Q: What does PBEsol give for Mg2Zn3CdSe4Te2 (P1, #1)?
A: The electron effective mass is 0.11 m_e.

Task: estimate the r²SCAN+D3(BJ) result for InFBrI (R3m, #160).
Answer: electron effective mass 0.21 m_e

Q: What does rVV10 give for In2TeS4 (C2/m, #12)?
A: The electron effective mass is 0.31 m_e.

Task: estimate the LDA result for Ga2Se2S (Cm, #8).
Answer: electron effective mass 0.20 m_e

Q: What does r2SCAN give for KInO2 (P-3m1, #164)?
A: The electron effective mass is 0.33 m_e.

Q: What does r2SCAN give for PbAg2Se2 (I4/mmm, #139)?
A: The electron effective mass is 0.08 m_e.

Q: What does PBEsol give for LaNbS4 (P2/c, #13)?
A: The electron effective mass is 1.09 m_e.

Q: What does PBEsol give for ordered Cs0.5Li0.5AgTe (P-3m1, #164)?
A: The electron effective mass is 0.11 m_e.

Task: estimate the r²SCAN+D3(BJ) result for ordered P2Se0.5S0.5 (P-1, #2).
Answer: electron effective mass 0.31 m_e

Task: estimate the LAK result for Rb5NaO2Te (P4/mmm, #123).
Answer: electron effective mass 0.42 m_e

Q: What does r2SCAN give for Sr2GeTe2F2 (P-4m2, #115)?
A: The electron effective mass is 0.29 m_e.

Q: What does PBEsol give for ScInS2 (R-3m, #166) (remark: doubtful: the gap is so narrow that the bands may be inverted)?
A: The electron effective mass is 0.94 m_e.

Q: What does r2SCAN give for FrRb2Ag3P2 (R-3m, #166)?
A: The electron effective mass is 0.33 m_e.

Q: What does rSCAN give for Pb3S2BrCl (Cm)?
A: The electron effective mass is 0.34 m_e.

Task: estimate the LDA result for ordered In0.5Ga0.5AlO3 (R-3, #148).
Answer: electron effective mass 0.32 m_e

Task: estimate the optPBE-vdW result for CsMgAgO2 (Cmme, #67).
Answer: electron effective mass 0.68 m_e